hexagonal FeHg$_{3}$Al$_{9}$Si$_{5}$ (P-62m, No. 189); PBE; net spin moment: 0.00 μB per atom
2H-VSe2 (P63/mmc); PBE+D3(BJ); net spin moment: 0.28 μB per atom
orthorhombic Ba$_{5}$MoCr$_{4}$O$_{15}$ (Amm2, No. 38); PBE+U; net spin moment: 0.18 μB per atom
hexagonal NbReS$_{4}$ (P-6m2, No. 187); LDA (VWN); net spin moment: 0.00 μB per atom
VP2O7 (P21), -1.2% biaxial strain in the (100) plane; PBE; net spin moment: 0.10 μB per atom
hexagonal CsMoMn$_{3}$O$_{9}$ (P-6c2, No. 188); PBE+U; net spin moment: 0.71 μB per atom
CrSi (P63/mmc); PBE; net spin moment: 0.95 μB per atom
H12CuPbN2O6 (P-1); r2SCAN+D3(BJ); net spin moment: 0.05 μB per atom
rhombohedral Mn$_{2}$SeTe (R3m, No. 160), AFM, alternating (10-10) planes; LDA; net spin moment: 0.00 μB per atom
cubic TbO$_{2}$ (Fm-3m, No. 225), with the lattice vectors of PrO$_{2}$; PBE; net spin moment: 2.33 μB per atom
monoclinic VPtSe₄ (P2/m); vdW-DF-cx; net spin moment: 0.20 μB per atom
MnPSe$_{3}$, freestanding sheet, with the lattice vectors of MnPS$_{3}$; PBEsol; net spin moment: 0.91 μB per atom
orthorhombic TiVO$_{4}$ (Cmmm, No. 65), +1% equibiaxial strain in (010); PBE; net spin moment: 0.17 μB per atom
hexagonal K$_{6}$MnSe$_{4}$ (P6$_{3}$mc, No. 186), spin-polarized, FM; PBEsol; net spin moment: 0.45 μB per atom
VSeTe, sheet, -1% biaxial strain in its plane; PBEsol; net spin moment: 0.33 μB per atom
Sr3Hf2RuO9 (P4/mmm), on the lattice of Sr3Ti2RuO9; r²SCAN; net spin moment: 0.14 μB per atom
trigonal Mn$_{2}$NCl (P3m1, No. 156), +1.2% equibiaxial strain in (0001); PBE; net spin moment: 0.91 μB per atom
tetragonal AlInMnNi (P4/mmm, No. 123), biaxially strained by +3% in the (001) plane, cell otherwise fixed; r²SCAN; net spin moment: 0.83 μB per atom
orthorhombic Mn$_{3}$Co$_{3}$Ga$_{2}$N$_{2}$ (Pmmm, No. 47); PBEsol; net spin moment: 0.21 μB per atom
trigonal CoZn$_{5}$O$_{6}$ (P3m1, No. 156); PBE; net spin moment: 0.25 μB per atom
tetragonal PrNi$_{2}$Sb$_{2}$ (I4/mmm, No. 139); r²SCAN (remark: not the ground state); net spin moment: 0.50 μB per atom
trigonal MnZnSe$_{2}$ (P-3m1, No. 164); PBEsol; net spin moment: 1.20 μB per atom
monoclinic Co$_{6}$PdNi (Pm, No. 6); PBE; net spin moment: 1.37 μB per atom
orthorhombic Pb$_{2}$TiRuO$_{6}$ (Pmm2, No. 25), -0.8% equibiaxial strain in (001); vdW-DF-cx; net spin moment: 0.05 μB per atom
rhombohedral BiFeO$_{3}$ (R3c, No. 161), biaxially strained by -1.5% in the (0001) plane, cell otherwise fixed; HSEsol (remark: not the ground state); net spin moment: 1.00 μB per atom; vs experiment: BiFeO3 (perovskite): saturation moment per atom = 0.01 μB (in a saturating field, 5 K, weak ferromagnetism of canted antiferromagnet, epitaxial film, SQUID magnetometry)
monoclinic RuIr$_{2}$Co (C2/m, No. 12); TPSS; net spin moment: 0.35 μB per atom
Ni3PbTeO8 (Fdd2); r²SCAN; net spin moment: 0.00 μB per atom
bcc Fe (Im-3m, No. 229); LDA; net spin moment: 2.03 μB per atom; vs experiment: saturation moment per atom = 2.2 μB (bcc, 0 K)
orthorhombic Ba$_{2}$Y$_{2}$Fe$_{4}$O$_{11}$ (Cmmm, No. 65); r²SCAN; net spin moment: 0.00 μB per atom
orthorhombic MgFeCr$_{4}$O$_{8}$ (Imm2, No. 44), under uniaxial strain of -0.75% in the [100] direction; PBE; net spin moment: 0.29 μB per atom
monoclinic CrPt$_{2}$CoO$_{4}$ (C2/m, No. 12), -1.5% equibiaxial strain in (001); PBEsol (remark: doubtful); net spin moment: 0.37 μB per atom
HgMnTe2 (P-4m2); PBE (remark: not the ground state); net spin moment: 1.24 μB per atom